Relaxed structures from a DFT study of the reaction Si-O + HCl → Si-Cl + H-O of one molecule with one Si-O bond in amorphous SiOₓ with x = 1.5 (modelled as Si44O66)

They can include metastable forms, forms that only their symmetry keeps from distorting, and reference structures, such as a clean host or a free molecule. Many lattices were held, and may come from another functional. Learned potentials proposed many of the starting structures, and made any amorphous part.

A cell of the film after the reaction (1 Cl, 1 H, 66 O and 44 Si atoms), relaxed in r2SCAN+rVV10:
112
Lattice="12.0841 -0.2065 0.1246 -0.2069 12.0452 -0.0414 0.1246 -0.0413 11.9298" pbc="T T T"
Si 6.713 8.284 0.233
O 4.599 4.948 0.364
Si 9.502 11.267 0.472
Si 3.288 8.604 0.675
Si 4.343 3.43 0.847
O 10.689 3.746 0.776
Si 8.843 8.3 1.087
Si 0.844 7.104 1.215
O 9.361 9.836 1.208
O 2.798 3.326 1.337
O 1.349 5.574 1.363
O 9.607 0.429 1.548
O 2.019 8.151 1.588
Si 5.234 8.783 1.864
O 5.315 3.158 2.101
Si 1.774 4.247 2.205
O 11.657 7.171 2.283
Si 10.905 3.299 2.357
O 5.678 10.262 2.41
O 0.442 3.352 2.478
O 9.049 7.674 2.568
Si 9.988 1.215 2.903
O 5.392 7.573 2.948
Si 10.392 7.131 3.309
O 3.612 11.711 3.276
Si 5.133 11.21 3.58
O 8.635 1.555 3.72
Si 5.701 3.47 3.656
O 10.905 0.203 3.785
O 6.28 0.448 3.822
O 5.881 5.102 3.864
Si 10.227 4.962 4.034
Si 5.1 6.518 4.122
O 1.115 11.74 4.1
O 3.501 6.252 4.214
Si 7.137 1.76 4.299
Si 2.581 4.875 4.283
Si 2.802 0.231 4.452
O 2.816 1.845 4.466
O 10.774 8.086 4.562
O 5.07 10.29 4.924
Si 11.74 11.79 4.88
Si 3.784 3.056 4.997
O 8.921 4.689 5.031
O 11.509 5.039 5.057
O 5.585 7.2 5.488
O 11.266 10.441 5.615
Si 0.798 4.963 5.724
Si 10.801 8.925 5.943
O 3.146 11.793 5.872
O 12.109 0.919 6.009
O 10.182 2.708 6.018
Si 4.396 10.836 6.311
Si 8.943 3.729 6.366
Si 7.187 2.222 6.591
O 3.962 2.934 6.64
O 0.572 3.591 6.599
O 1.139 6.188 6.706
Si 11.52 2.209 6.76
O 7.999 10.582 6.807
O 7.606 7.991 6.943
Si 6.131 7.34 6.986
O 11.881 8.243 6.978
O 5.568 11.728 7.012
Si 8.75 9.139 7.104
O 2.443 8.408 7.292
O 7.92 1.06 7.536
Si 1.05 7.604 7.455
O 6.295 5.855 7.591
Si 7.066 11.634 7.626
Si 5.191 2.85 7.731
O 9.279 4.508 7.767
Si 3.773 9.201 7.784
O 5.075 8.204 7.881
H 1.887 2.082 8.051
O 11.121 1.84 8.281
O 1.511 1.359 8.577
Si 5.84 4.816 8.752
O 4.856 1.77 8.938
O 0.905 7.228 9.018
O 3.503 9.955 9.195
O 10.899 10.226 9.197
O 6.927 11.23 9.18
Si 8.775 4.665 9.315
Si 9.535 9.279 9.28
Si 12.132 1.277 9.436
O 7.212 4.261 9.474
O 8.883 6.232 9.698
O 4.883 5.627 9.784
Cl 2.697 3.333 10.15
O 1.17 10.737 10.194
Si 11.771 11.172 10.189
Si 4.013 1.744 10.327
O 9.679 3.78 10.323
Si 0.024 6.689 10.257
Si 9.971 7.27 10.334
Si 7.774 10.405 10.283
Si 2.769 10.739 10.408
O 3.486 0.24 10.577
O 12.07 4.859 10.586
O 11.851 2.263 10.717
O 6.724 9.366 10.961
Si 11.102 3.648 11.1
Si 4.931 6.162 11.308
O 8.391 11.45 11.367
O 6.418 6.774 11.561
O 0.67 7.342 11.588
O 3.811 7.311 11.582
O 4.812 2.258 11.651
O 11.058 11.203 11.652
O 3.102 9.913 11.758
O 9.831 7.353 11.974

A cell of the film after the reaction (1 Cl, 1 H, 66 O and 44 Si atoms), relaxed in r2SCAN+rVV10:
112
Lattice="11.9118 0.0779 0.0449 0.0777 11.8658 0.1888 0.0449 0.1892 12.0088" pbc="T T T"
O 3.471 1.647 0.131
Si 10.009 3.26 0.213
O 6.224 8.842 0.249
O 10.351 9.291 0.199
O 1.73 11.515 0.238
O 6.085 1.212 0.41
O 8.897 4.391 0.64
O 2.947 5.165 0.672
O 1.685 7.463 0.726
O 5.005 3.572 0.879
Si 8.638 5.913 1.14
Si 7.248 9.879 1.055
O 10.005 6.824 1.202
Si 10.599 8.329 1.529
Si 1.932 10.624 1.595
Si 3.912 4.422 1.717
Si 6.435 11.914 1.71
Si 1.024 8.461 1.825
O 3.559 10.428 1.78
O 0.685 2.672 1.934
Si 10.979 2.546 2.158
O 7.476 0.593 2.606
O 4.723 5.47 2.631
O 7.922 5.942 2.601
O 3.04 3.533 2.744
O 9.753 8.975 2.778
Si 4.557 11.215 2.82
O 10.731 1.105 2.889
O 1.427 11.489 2.889
Si 8.127 9.13 3.112
O 3.731 0.658 3.236
Si 1.68 2.82 3.228
O 10.476 3.725 3.184
O 1.591 8.105 3.327
Si 2.161 0.614 3.75
Si 7.565 6.995 3.804
O 4.844 10.191 4.068
Si 4.762 5.888 4.193
O 6.03 6.882 4.31
O 7.907 10.278 4.271
Si 8.057 11.91 4.263
Si 10.184 0.691 4.39
O 0.915 3.726 4.361
Si 11.236 4.157 4.57
O 3.366 6.588 4.598
O 11.05 5.758 4.669
Si 2.462 7.93 4.696
O 8.531 6.622 5.055
O 7.055 0.763 5.228
O 4.98 4.646 5.185
Si 3.925 9.665 5.325
O 11.188 11.39 5.273
Si 10.047 6.648 5.567
O 10.661 8.149 5.606
Si 10.061 2.585 5.799
O 8.455 2.977 5.764
O 1.402 7.801 5.932
O 3.824 2.432 5.962
Si 2.4 11.404 6.005
Si 7.065 2.176 6.082
Si 5.118 3.411 6.201
O 5.005 9.104 6.432
Si 0.182 10.776 6.493
Si 11.935 8.512 6.586
Si 3.071 1.38 6.956
O 10.08 6.04 7.065
O 10.5 2.119 7.304
O 7 1.841 7.67
O 1.825 2.178 7.654
O 5.12 3.891 7.769
O 11.492 11.505 7.932
O 11.607 7.813 8.023
Si 5.375 9.039 8.002
O 4.168 0.986 8.104
Si 10.383 0.792 8.226
O 6.977 9.252 8.313
O 8.94 12.042 8.329
Si 10.254 6.855 8.458
O 4.882 7.642 8.644
O 4.537 10.23 8.708
Si 7.546 0.889 8.829
O 9.477 8.403 8.852
H 10.149 9.115 8.878
Cl 8.065 6.152 8.951
Si 1.766 2.873 9.119
O 0.517 3.886 9.206
Si 4.676 3.933 9.32
Si 4.773 11.705 9.304
O 3.073 3.779 9.382
O 6.375 11.853 9.531
Si 7.965 8.909 9.575
O 10.672 1.266 9.747
O 10.833 6.039 9.708
O 5.082 5.35 9.945
O 8.102 1.706 10.112
Si 4.917 6.939 10.12
O 1.724 1.671 10.209
Si 11.949 5.071 10.337
O 8.715 10.229 10.251
O 5.283 2.811 10.355
O 3.88 11.802 10.639
O 1.255 5.899 10.813
Si 9.526 1.563 10.891
O 3.513 7.242 10.879
Si 2.66 0.816 11.207
Si 6.763 7.816 11.244
O 11.299 4.257 11.559
Si 2.371 6.534 11.778
Si 9.167 10.495 11.815
Si 5.011 2.462 11.929
O 9.604 12.06 11.993
O 7.659 6.785 12.11

A cell of the film with the gas or its products, at a minimum along the reaction's path (1 Cl, 1 H, 66 O and 44 Si atoms), relaxed in r2SCAN+rVV10:
112
Lattice="12.1691 0.0529 -0.1121 0.053 12.0625 -0.1557 -0.1116 -0.1557 11.8774" pbc="T T T"
O 2.245 6.054 0.03
O 0.812 0.748 0.11
O 2.833 11.125 0.304
Cl 8.059 7.96 0.409
O 3.23 1.617 0.686
O 5.214 7.198 0.69
Si 1.868 7.497 0.678
O 8.799 10.95 0.716
O 0.256 7.681 0.77
Si 2.155 0.465 1.004
Si 11.314 6.576 0.996
O 6.918 0.863 1.096
O 7.694 4.748 1.465
O 12.172 5.29 1.544
Si 7.935 11.877 1.716
O 10.282 7.046 2.147
O 2.476 7.612 2.179
Si 5.45 6.994 2.294
O 1.85 0.431 2.599
O 7.014 10.854 2.557
O 8.932 0.663 2.752
Si 7.273 5.584 2.809
O 2.448 5.072 2.867
O 5.768 8.49 2.925
Si 3.304 6.48 3.038
Si 0.809 5.064 3.052
O 8.401 8.635 3.088
Si 9.082 7.142 3.255
Si 7.019 9.439 3.342
O 10.892 2.4 3.396
Si 9.86 1.243 3.919
O 6.786 4.463 3.925
O 0.521 6.413 3.919
Si 12.088 3.315 4.054
Si 1.736 0.824 4.19
O 1.261 2.373 4.365
O 10.757 0.032 4.545
O 3.39 6.819 4.626
O 3.184 0.734 4.918
O 5.034 2.622 4.934
O 6.947 9.803 4.906
O 8.853 1.882 5.006
Si 5.999 3.907 5.237
O 0.785 8.721 5.182
Si 10.086 7.109 5.345
Si 0.25 7.176 5.313
Si 0.053 11.93 5.339
O 5.612 0.036 5.464
O 11.543 3.862 5.484
Si 4.54 1.236 5.639
O 5.118 5.135 5.834
O 9.632 5.654 5.977
Si 4.199 6.474 6.002
Si 6.34 10.793 6.039
O 9.476 8.355 6.218
O 7.075 3.348 6.315
O 5.164 7.743 6.339
Si 0.604 9.904 6.29
Si 8.381 2.402 6.46
O 1.083 6.462 6.508
Si 10.517 4.449 6.59
O 11.934 0.892 6.705
O 9.543 3.291 7.126
O 1.995 10.184 7.098
O 4.386 1.427 7.258
Si 5.151 9.137 7.254
O 11.676 9.439 7.275
O 9.397 10.767 7.304
O 8.138 1.141 7.428
Si 10.068 9.283 7.422
Si 2.392 6.492 7.489
Si 7.982 11.599 7.493
O 11.357 5.021 7.83
O 1.974 1.135 8.13
O 3.105 3.525 8.113
Si 2.984 9.418 8.154
Si 0.372 1.167 8.279
O 2.403 7.897 8.344
Si 3.338 1.946 8.377
O 12.014 2.642 8.7
Si 2.262 4.704 8.93
Si 0.013 4.175 9.095
O 7.827 8.057 9.161
Si 6.309 8.67 9.221
O -0.056 0.09 9.389
Si 9.44 8.29 9.392
O 2.943 10.134 9.621
Si 7.399 11.373 9.746
O 10.07 6.861 9.807
O 3.767 1.727 9.926
O 5.413 7.573 10.017
O 6.393 10.085 10.036
O 6.542 0.648 10.348
O 11.486 4.665 10.372
O 9.73 9.365 10.582
Si 12.09 11.77 10.671
Si 10.317 5.67 10.899
O 0.59 10.236 10.858
Si 3.245 5.15 10.968
O 6.444 5.346 11.027
Si 2.179 9.94 11.046
O 8.97 4.792 11.072
Si 5.178 6.381 11.091
Si 9.238 10.839 11.074
O 10.544 11.798 11.095
H 7.64 7.233 11.175
Si 4.085 2.171 11.476
O 7.276 2.855 11.454
O 2.393 8.443 11.571
Si 6.327 1.561 11.673
O 3.782 3.757 11.657
Si 7.561 4.407 11.738

A cell of the film with the gas or its products, at a minimum along the reaction's path (1 Cl, 1 H, 66 O and 44 Si atoms), relaxed in r2SCAN+rVV10:
112
Lattice="12.1691 0.0529 -0.1121 0.053 12.0625 -0.1557 -0.1116 -0.1557 11.8774" pbc="T T T"
O 2.247 6.045 0.014
O 0.816 0.748 0.093
Cl 7.981 7.88 0.303
O 2.832 11.119 0.292
O 3.235 1.608 0.685
O 5.189 7.195 0.682
Si 1.865 7.486 0.664
H 8.453 9.019 0.727
O 8.753 10.83 0.702
O 0.253 7.673 0.75
Si 2.156 0.459 0.992
Si 11.301 6.576 0.975
O 6.949 0.82 1.073
O 7.727 4.747 1.464
O 12.15 5.29 1.534
Si 7.937 11.828 1.709
O 10.262 7.074 2.111
O 2.467 7.6 2.168
Si 5.44 6.979 2.282
O 1.841 0.417 2.585
O 7.007 10.833 2.567
O 8.982 0.595 2.703
O 2.437 5.062 2.849
Si 7.269 5.579 2.798
O 5.766 8.469 2.928
Si 0.799 5.055 3.033
Si 3.295 6.468 3.029
O 8.404 8.645 3.12
Si 9.078 7.144 3.24
O 10.889 2.379 3.381
Si 7.005 9.421 3.364
Si 9.863 1.214 3.894
O 6.771 4.454 3.908
O 0.513 6.399 3.908
Si 12.087 3.3 4.031
Si 1.731 0.81 4.175
O 1.26 2.361 4.343
O 10.757 0.021 4.551
O 3.383 6.804 4.618
O 3.178 0.717 4.903
O 5.015 2.615 4.934
O 6.919 9.791 4.921
O 8.818 1.846 4.951
Si 5.988 3.899 5.224
O 0.785 8.701 5.177
Si 10.086 7.092 5.33
Si 0.247 7.158 5.306
Si 0.058 11.917 5.336
O 5.604 0.034 5.467
O 11.553 3.853 5.461
Si 4.524 1.227 5.636
O 5.115 5.128 5.827
O 9.629 5.633 5.953
Si 4.193 6.467 5.996
Si 6.314 10.786 6.051
O 9.477 8.338 6.203
O 7.074 3.332 6.288
O 5.154 7.738 6.335
Si 0.6 9.887 6.281
Si 8.374 2.376 6.415
O 1.079 6.439 6.5
Si 10.517 4.428 6.564
O 11.958 0.878 6.705
O 9.55 3.251 7.07
O 1.986 10.173 7.093
O 4.351 1.406 7.254
Si 5.135 9.127 7.262
O 11.67 9.429 7.263
O 9.389 10.748 7.29
O 8.135 1.121 7.391
Si 10.063 9.263 7.413
Si 2.386 6.476 7.484
Si 7.978 11.583 7.478
O 11.341 4.996 7.815
O 3.055 3.488 8.099
Si 2.972 9.402 8.147
O 1.963 1.073 8.212
Si 0.357 1.144 8.296
O 2.385 7.884 8.337
Si 3.319 1.92 8.39
O 12.017 2.632 8.696
Si 2.253 4.688 8.928
Si 0.005 4.168 9.087
O 7.822 8.064 9.061
Si 6.312 8.654 9.215
O 12.027 0.138 9.286
Si 9.415 8.263 9.37
O 2.935 10.125 9.612
Si 7.396 11.37 9.731
O 10.062 6.842 9.78
O 3.793 1.734 9.929
O 5.406 7.559 9.998
O 6.419 10.067 10.041
O 6.535 0.639 10.34
O 11.481 4.662 10.363
O 9.695 9.341 10.573
Si 12.075 11.76 10.682
O 0.585 10.232 10.85
Si 10.303 5.662 10.88
Si 3.259 5.143 10.959
Si 2.175 9.932 11.036
O 8.973 4.761 11.054
O 6.441 5.328 11.051
Si 5.193 6.378 11.083
Si 9.232 10.824 11.055
O 10.543 11.763 11.17
Si 4.094 2.169 11.483
O 7.286 2.837 11.471
O 2.388 8.437 11.562
Si 6.334 1.546 11.673
O 3.787 3.753 11.667
Si 7.57 4.396 11.737

A cell of the film with the gas or its products, at a minimum along the reaction's path (1 Cl, 1 H, 66 O and 44 Si atoms), relaxed in r2SCAN+rVV10:
112
Lattice="12.1691 0.0529 -0.1121 0.053 12.0625 -0.1557 -0.1116 -0.1557 11.8774" pbc="T T T"
O 2.238 6.067 0.078
O 0.899 0.814 0.162
O 2.881 11.131 0.343
O 5.422 7.248 0.688
Si 1.818 7.505 0.708
O 8.786 10.98 0.736
O 3.317 1.612 0.783
O 0.206 7.66 0.805
Si 11.267 6.548 1.037
Si 2.221 0.471 1.067
O 6.903 0.894 1.177
O 7.699 4.836 1.429
O 12.137 5.282 1.611
Si 7.927 11.888 1.755
O 10.217 7.027 2.169
O 2.436 7.643 2.205
Si 5.458 7.012 2.304
O 6.996 10.864 2.584
O 1.892 0.387 2.657
O 8.939 0.656 2.79
Si 7.261 5.577 2.825
O 2.417 5.108 2.913
Si 3.287 6.509 3.033
O 5.719 8.505 2.972
Si 0.782 5.077 3.115
O 8.343 8.617 3.052
Si 9.042 7.151 3.294
O 10.908 2.402 3.41
Si 6.99 9.444 3.354
Si 9.862 1.263 3.943
O 6.765 4.422 3.906
O 0.446 6.421 3.976
Si 12.108 3.292 4.098
Si 1.74 0.782 4.244
O 1.274 2.337 4.377
O 10.736 0.058 4.606
O 3.412 6.855 4.618
O 6.954 9.803 4.929
O 3.174 0.705 5.004
O 8.853 1.939 5.003
O 5.001 2.629 4.982
Si 5.991 3.903 5.244
O 0.721 8.717 5.262
Si 10.022 7.081 5.436
Si 0.192 7.173 5.381
Si 0.022 11.915 5.403
O 5.626 0.058 5.487
O 11.581 3.773 5.558
Si 4.535 1.237 5.694
O 5.134 5.16 5.826
O 9.643 5.552 5.927
Si 4.19 6.483 6.002
Si 6.326 10.798 6.051
O 7.07 3.354 6.328
O 5.147 7.755 6.371
Si 0.484 9.88 6.381
Si 8.374 2.402 6.471
O 1.064 6.437 6.536
O 9.344 8.141 6.515
Si 10.532 4.391 6.624
O 11.947 0.883 6.767
O 9.537 3.258 7.179
Si 5.043 9.187 7.23
O 1.859 10.2 7.201
O 4.402 1.422 7.317
O 9.332 10.664 7.344
O 8.138 1.106 7.394
O 11.578 9.344 7.351
Si 2.384 6.479 7.501
Si 7.969 11.578 7.522
Si 9.985 9.186 7.643
H 7.893 7.741 7.818
O 11.344 5.009 7.862
O 1.996 1.112 8.194
O 3.116 3.517 8.172
Si 2.902 9.427 8.186
Si 0.393 1.167 8.333
Si 3.352 1.939 8.441
O 2.38 7.887 8.355
O 12.057 2.658 8.72
O 7.694 7.898 8.768
Si 2.287 4.718 8.975
Si 0.033 4.189 9.127
Si 6.199 8.651 9.167
O -0.064 0.123 9.464
O 2.926 10.121 9.663
O 10.222 6.844 9.805
Si 9.423 8.261 9.752
Si 7.467 11.37 9.783
O 3.779 1.726 9.991
O 5.361 7.54 9.977
O 6.566 9.986 10.008
O 6.528 0.571 10.446
O 11.519 4.638 10.421
O 10.002 9.55 10.605
Si 12.116 11.851 10.762
Si 10.328 5.636 10.92
O 8.978 4.75 11.009
Si 3.264 5.181 11.028
O 6.396 5.239 10.967
O 0.591 10.306 10.951
Si 5.239 6.377 11.112
Si 2.171 9.962 11.1
Si 9.329 10.933 11.139
O 10.532 -0.103 11.403
Si 4.112 2.192 11.534
O 7.331 2.826 11.498
Cl 8.131 7.797 11.508
O 2.344 8.454 11.606
Si 6.345 1.563 11.726
O 3.757 3.767 11.71
Si 7.573 4.406 11.707

A cell of the film after the reaction (1 Cl, 1 H, 66 O and 44 Si atoms), relaxed in r2SCAN+rVV10:
112
Lattice="12.1691 0.0529 -0.1121 0.053 12.0625 -0.1557 -0.1116 -0.1557 11.8774" pbc="T T T"
O 2.238 6.061 0.084
O 0.923 0.826 0.17
O 2.899 11.129 0.358
O 5.443 7.261 0.682
Si 1.816 7.5 0.712
O 8.784 10.996 0.71
O 3.344 1.609 0.789
O 0.205 7.651 0.814
Si 2.242 0.475 1.076
Si 11.27 6.538 1.053
O 6.925 0.93 1.199
O 7.701 4.849 1.41
O 12.132 5.272 1.632
Si 7.935 11.893 1.749
O 10.209 7.032 2.168
O 2.434 7.637 2.209
Si 5.458 7.015 2.297
O 7.001 10.858 2.563
O 1.909 0.393 2.666
O 8.957 0.635 2.793
Si 7.257 5.576 2.814
O 2.418 5.098 2.909
Si 3.287 6.5 3.029
O 5.715 8.506 2.971
Si 0.786 5.07 3.13
O 8.338 8.613 3.059
Si 9.037 7.146 3.299
O 10.913 2.401 3.408
Si 6.985 9.448 3.35
Si 9.864 1.266 3.944
O 6.757 4.42 3.892
O 0.452 6.416 3.99
Si 12.109 3.284 4.109
Si 1.742 0.772 4.255
O 1.27 2.325 4.393
O 10.731 0.067 4.624
O 3.397 6.841 4.614
O 6.942 9.819 4.922
O 3.171 0.704 5.022
O 8.847 1.956 4.987
O 4.983 2.65 4.982
Si 5.986 3.916 5.238
O 0.71 8.706 5.302
Si 10.019 7.063 5.443
Si 0.19 7.158 5.4
Si 0.017 11.906 5.413
O 5.632 0.083 5.464
O 11.578 3.759 5.57
Si 4.535 1.252 5.693
O 5.146 5.182 5.823
O 9.641 5.533 5.928
Si 4.183 6.493 5.998
Si 6.298 10.811 6.04
O 7.065 3.36 6.318
O 5.115 7.786 6.343
Si 0.44 9.873 6.412
Si 8.366 2.403 6.46
O 9.327 8.113 6.52
Si 10.528 4.376 6.634
O 1.058 6.415 6.551
O 11.965 0.878 6.776
O 9.529 3.245 7.184
Si 4.992 9.216 7.208
O 4.421 1.43 7.319
O 1.795 10.217 7.252
O 9.28 10.638 7.341
O 8.128 1.1 7.369
O 11.525 9.333 7.373
Si 2.384 6.479 7.509
Si 7.934 11.581 7.517
Si 9.928 9.169 7.646
H 7.759 7.684 7.697
O 11.334 4.994 7.877
O 2.018 1.112 8.199
O 3.13 3.52 8.179
Si 2.872 9.436 8.193
Si 0.415 1.161 8.339
Si 3.371 1.943 8.445
O 2.363 7.891 8.356
O 7.573 7.827 8.643
O 12.074 2.65 8.726
Si 2.296 4.718 8.982
Si 0.042 4.18 9.133
Si 6.175 8.636 9.109
O -0.039 0.118 9.471
O 2.929 10.118 9.675
O 10.314 6.867 9.838
Si 9.513 8.281 9.808
Si 7.481 11.347 9.773
O 3.802 1.729 9.994
O 5.322 7.567 9.976
O 6.588 9.962 9.96
O 11.532 4.615 10.434
O 6.56 0.543 10.482
O 10.107 9.56 10.657
Si 10.355 5.629 10.929
Si -0.033 11.811 10.886
O 8.977 4.785 10.987
Si 3.27 5.18 11.037
O 6.398 5.264 10.951
O 0.605 10.318 10.976
Si 5.234 6.397 11.101
Si 2.182 9.964 11.116
Si 9.366 10.937 11.129
O 10.548 -0.072 11.404
Cl 8.135 7.828 11.419
Si 4.134 2.193 11.538
O 7.339 2.841 11.473
O 2.343 8.451 11.615
Si 6.367 1.57 11.73
O 3.772 3.768 11.715
Si 7.574 4.424 11.685

A cell of the film after the reaction (1 Cl, 1 H, 66 O and 44 Si atoms), relaxed in r2SCAN+rVV10:
112
Lattice="11.9118 0.0779 0.0449 0.0777 11.8658 0.1888 0.0449 0.1892 12.0088" pbc="T T T"
O 3.439 1.5 0.106
O 10.41 9.295 0.209
Si 9.874 3.285 0.273
O 6.208 8.798 0.35
O 6.038 1.042 0.383
O 1.708 7.47 0.699
O 4.969 3.427 0.781
O 8.754 4.372 0.766
O 3.283 5.452 1.012
O 9.967 6.832 1.127
Si 7.316 9.801 1.098
Si 8.592 5.933 1.169
Si 10.621 8.299 1.51
Si 1.91 10.559 1.604
Si 6.431 11.811 1.741
Si 4.121 4.318 1.801
O 3.53 10.338 1.808
O 0.751 2.88 1.936
Si 1.018 8.376 1.871
Si 11.04 2.845 2.178
O 7.422 0.635 2.603
O 5.242 5.043 2.718
O 8.002 6.055 2.668
O 3.127 3.549 2.814
O 9.846 8.961 2.8
O 1.403 11.542 2.812
O 10.741 1.432 2.938
H 3.394 6.785 2.902
Si 4.538 11.102 2.854
O 3.738 0.584 3.227
O 10.598 4.078 3.177
Si 8.246 9.156 3.207
Si 1.723 2.874 3.265
O 1.578 7.864 3.329
Si 2.155 0.609 3.716
O 3.644 6.7 3.838
Si 7.728 7.018 3.949
Si 8.009 0.165 4.063
Si 5.017 5.804 4.118
O 4.772 10.057 4.097
O 8.039 10.389 4.281
Si 10.149 0.992 4.403
O 0.947 3.759 4.422
O 6.181 6.861 4.397
Si 11.308 4.363 4.633
O 11.206 5.963 4.904
Si 2.236 7.859 4.863
O 7.086 0.875 5.228
O 8.609 6.457 5.192
O 4.865 4.8 5.343
O 11.236 11.786 5.283
Si 3.873 9.523 5.372
O 8.354 3.208 5.723
O 0.994 8.598 5.651
Si 9.971 2.856 5.825
Si 10.073 6.724 5.793
O 10.332 8.327 5.808
O 3.824 2.441 5.913
Si 2.387 11.387 5.979
Si 7.044 2.291 6.077
Si 5.062 3.46 6.225
Cl 2.275 6.234 6.198
O 5 8.977 6.441
Si 11.617 8.984 6.602
Si 0.123 11.14 6.553
Si 3.091 1.367 6.909
O 10.182 6.161 7.312
O 10.313 2.458 7.377
O 7.042 1.938 7.666
O 1.911 2.225 7.656
O 5.056 3.857 7.807
O 4.204 0.926 8.028
Si 5.41 8.928 8.004
O 11.62 12.027 7.955
O 11.589 8.268 8.076
O 8.925 0.312 8.202
Si 10.359 1.114 8.288
O 7.016 9.085 8.304
Si 10.563 7.111 8.583
O 4.895 7.547 8.675
O 4.6 10.153 8.681
Si 7.545 0.953 8.824
O 9.175 7.733 9.116
Si 1.812 2.829 9.154
Si 4.808 11.647 9.231
O 0.572 3.844 9.277
Si 4.691 3.872 9.372
O 6.409 11.832 9.436
O 3.092 3.746 9.519
Si 8.003 8.743 9.587
O 11.301 6.273 9.721
O 10.597 1.545 9.83
O 5.199 5.269 9.991
O 1.731 1.56 10.166
O 8.003 1.743 10.166
Si 4.872 6.849 10.152
O 8.769 10.072 10.194
O 5.287 2.676 10.324
Si 0.099 4.938 10.372
O 3.906 11.726 10.565
O 3.38 7.024 10.768
Si 9.414 1.583 10.971
Si 2.653 0.674 11.152
O 10.93 4.3 11.339
O 1.323 5.451 11.292
Si 6.683 7.795 11.297
Si 9.187 10.408 11.746
Si 4.98 2.291 11.881
Si 2.427 6.431 11.927
O 9.556 11.993 11.907
O 7.571 6.706 12.117
O 1.788 11.533 12.182
